Calculated properties

trigonal Cu₂HfS₃ (P31c, #159) was studied in DFT (r2SCAN), where its cell volume per atom equals 17.9 A^3/atom.
Within DFT (r2SCAN), MgZr2Nb2Al5 (R-3m) is found to have a heat of formation of -0.41 eV/atom.
Within r²SCAN+U, triclinic NiNb₇V₇AsO₃₂ (P1, #1) is found to have a highest magnetic moment on any atom of 1.66 Bohr magnetons, a μ_0M_s of 0.02 T and a ferromagnetic stabilization energy relative to the lowest competing magnetic order of -2 meV per magnetic atom.
Within DFT (r2SCAN), Hf3TaNi4GaSn3 (P-42m) is found to have a shear modulus μ of 88 GPa and an E-modulus of 221 GPa.